First-principles data

HSE gives the adjacent Fe_Mo–O_S complex in free-standing monolayer 2H-MoS2 (remark: a hybrid suits the metal reservoir poorly; not checked against measurements) a formation energy when neutral (from bcc Fe, O2 gas, bcc Mo and α-S) of 2.56 eV.

HSE gives the adjacent Fe_W–O_Se complex in free-standing monolayer 2H-WSe2 (remark: a hybrid suits the metal reservoir poorly; not checked against measurements) a formation energy when neutral (from bcc Fe, O2 gas, bcc W and solid Se) of 1.14 eV.

HSE predicts that the outer-site C_N defect in freestanding single-layer WSi2N4 (remark: depends on the cell's size; not checked against measurements) has a formation energy when neutral (from graphite and N2 gas) of 3.45 eV.

r2SCAN+rVV10 gives Cd on W's site in free-standing monolayer 2H-WS2 (remark: not checked against measurements) a formation energy when neutral (from hcp Cd and bcc W) of 5.69 eV.

HSE gives a single platinum atom adsorbed on a suspended GaSe monolayer (remark: the same atoms are lower as another defect; a hybrid suits the metal reservoir poorly; not checked against measurements) a formation energy when neutral (from fcc Pt) of 1.63 eV.

rev-vdW-DF2 gives Al_Sn defect in a free-standing SnO monolayer (remark: not checked against measurements) a formation energy when neutral (from fcc Al and α-Sn) of -1.33 eV.

HSE predicts that C on Se's site beside a vacancy of Se in the same plane in free-standing monolayer 2H-MoSe2 (remark: not checked against measurements) has a formation energy when neutral (from graphite and solid Se) of 6.35 eV.

rev-vdW-DF2 predicts that substitutional point defect Ru_N in an unsupported h-BN monolayer (remark: depends on the cell's size; a lower bound, as the guest's own compounds aren't counted; not checked against measurements) has a formation energy when neutral (B-rich, with Ru from hcp Ru) of 5.72 eV and a formation energy when neutral (N-rich, with Ru from hcp Ru) of 8.27 eV.

rev-vdW-DF2 predicts that interstitial Pt inside the layer in free-standing monolayer 2H-MoTe2 (remark: not checked against measurements) has a formation energy when neutral (from fcc Pt) of 1.95 eV.

rev-vdW-DF2 gives Pb_Ga defect in a free-standing GaS monolayer (remark: not checked against measurements) a formation energy when neutral (from fcc Pb and solid Ga) of 2.11 eV.

HSE gives interstitial Cl inside the layer in free-standing monolayer ZrNCl (β) (remark: the same atoms are lower as another defect; not checked against measurements) a formation energy when neutral (from Cl2 gas) of 4.77 eV.

rev-vdW-DF2 predicts that antimony atom replacing sulfur in a free-standing 1T-PtS2 monolayer (remark: a lower bound, as the guest's own compounds aren't counted; not checked against measurements) has a formation energy when neutral (Pt-rich, with Sb from solid Sb) of 0.74 eV and a formation energy when neutral (S-rich, with Sb from solid Sb) of 1.24 eV.